Calculated properties

r2SCAN meta-GGA gives LaMg6Zn4 (space group P-6m2) a bare conduction-electron plasma energy E_p of 4.60 eV, a minimum principal-axis bare plasma energy ħω_p,min of 4.05 eV, a ħω of the lowest plasmon of 11.71 eV, a localized surface plasmon resonance quality factor −ε_1/ε_2 at 633 nm of 0.61, an α_s (opaque sample) of 30 % and a fraction of daylight transmitted by a 10-nm-thick film of 19 %. r2SCAN meta-GGA gives Sc3Rh4Ge (space group P4/mmm) a bare conduction-electron plasma energy E_p of 3.52 eV, a minimum principal-axis bare plasma energy ħω_p,min of 3.40 eV, a ħω of the lowest plasmon of 13.36 eV, a localized surface plasmon resonance quality factor −ε_1/ε_2 at 633 nm of 0.01, an α_s (opaque sample) of 48 % and a fraction of daylight transmitted by a 10-nm-thick film of 37 %. r2SCAN meta-GGA gives NiPt2Cu (space group No. 123) a bare conduction-electron plasma energy E_p of 6.45 eV, a minimum principal-axis bare plasma energy ħω_p,min of 6.13 eV, a localized surface plasmon resonance quality factor −ε_1/ε_2 at 633 nm of 0.59, an α_s (opaque sample) of 28 %, a fraction of daylight transmitted by a 10-nm-thick film of 21 % and a hyperbolic bandwidth of 0.00 eV. r2SCAN meta-GGA predicts that MgZr3Rh4 (space group No. 166) has a bare conduction-electron plasma energy E_p of 4.63 eV, a minimum principal-axis bare plasma energy ħω_p,min of 4.43 eV, a ħω of the lowest plasmon of 12.82 eV, an α_s (opaque sample) of 47 %, a fraction of daylight transmitted by a 10-nm-thick film of 36 % and a hyperbolic bandwidth of 0.00 eV. r2SCAN meta-GGA predicts that MgZr2 (space group No. 63) has a bare conduction-electron plasma energy E_p of 2.65 eV, a minimum principal-axis bare plasma energy ħω_p,min of 1.84 eV, a ħω of the lowest plasmon of 14.03 eV, a localized surface plasmon resonance quality factor −ε_1/ε_2 at 633 nm of 0.17, an α_s (opaque sample) of 38 % and a fraction of daylight transmitted by a 10-nm-thick film of 22 %. r2SCAN meta-GGA gives ordered Ca2Mg0.5Zn2.5 (space group No. 123) a bare conduction-electron plasma energy E_p of 5.93 eV, a minimum principal-axis bare plasma energy ħω_p,min of 5.75 eV, a ħω of the lowest plasmon of 11.46 eV, a localized surface plasmon resonance quality factor −ε_1/ε_2 at 633 nm of 0.80, an α_s (opaque sample) of 26 % and a fraction of daylight transmitted by a 10-nm-thick film of 37 %. r2SCAN meta-GGA predicts that LaMn2Al2C (space group No. 123) has a bare conduction-electron plasma energy E_p of 2.64 eV, a minimum principal-axis bare plasma energy ħω_p,min of 2.30 eV, a ħω of the lowest plasmon of 14.19 eV, a localized surface plasmon resonance quality factor −ε_1/ε_2 at 633 nm of 0.09, an α_s (opaque sample) of 46 % and a fraction of daylight transmitted by a 10-nm-thick film of 28 %. r2SCAN meta-GGA gives Pt2AuZn6 (space group No. 12) a bare conduction-electron plasma energy E_p of 6.58 eV, a minimum principal-axis bare plasma energy ħω_p,min of 6.02 eV, a ħω of the lowest plasmon of 14.38 eV, a localized surface plasmon resonance quality factor −ε_1/ε_2 at 633 nm of 0.57, an α_s (opaque sample) of 29 % and a fraction of daylight transmitted by a 10-nm-thick film of 25 %. r2SCAN meta-GGA predicts that Nb4AlGeC2 (space group No. 187) has a bare conduction-electron plasma energy E_p of 4.10 eV, a minimum principal-axis bare plasma energy ħω_p,min of 1.85 eV, a ħω of the lowest plasmon of 20.94 eV, an α_s (opaque sample) of 45 %, a fraction of daylight transmitted by a 10-nm-thick film of 26 % and a hyperbolic bandwidth of 0.00 eV. r2SCAN meta-GGA gives ZrNiIn2 (space group No. 63) a bare conduction-electron plasma energy E_p of 2.68 eV, a minimum principal-axis bare plasma energy ħω_p,min of 2.36 eV, a ħω of the lowest plasmon of 13.51 eV, an α_s (opaque sample) of 46 %, a fraction of daylight transmitted by a 10-nm-thick film of 26 % and a hyperbolic bandwidth of 0.00 eV. r2SCAN meta-GGA predicts that La3Pt2Au3 (space group Cmcm) has a bare conduction-electron plasma energy E_p of 2.87 eV, a minimum principal-axis bare plasma energy ħω_p,min of 1.85 eV, a ħω of the lowest plasmon of 11.70 eV, an α_s (opaque sample) of 46 %, a fraction of daylight transmitted by a 10-nm-thick film of 35 % and a hyperbolic bandwidth of 0.00 eV. r2SCAN meta-GGA predicts that Nb2Co2Al (space group No. 127) has a bare conduction-electron plasma energy E_p of 2.78 eV, a minimum principal-axis bare plasma energy ħω_p,min of 2.60 eV, a ħω of the lowest plasmon of 18.15 eV, an α_s (opaque sample) of 40 %, a fraction of daylight transmitted by a 10-nm-thick film of 13 % and a hyperbolic bandwidth of 0.00 eV.